Simulation summary

At the HSE06 level, trigonal BaPtBiO6 (space group P312) (+1% strain applied along the [11-20] axis) (remark: doubtful: the cells may differ in a second way, such as a distortion that only some of them made, so their differences needn't come from the stated change) shows a density of states within about 0.2 eV of the Fermi level of 0.497 states/eV per atom, an energy relative to the unstrained cell of -3.044 meV/atom and a uniaxial stress, positive in tension of 1.419 GPa.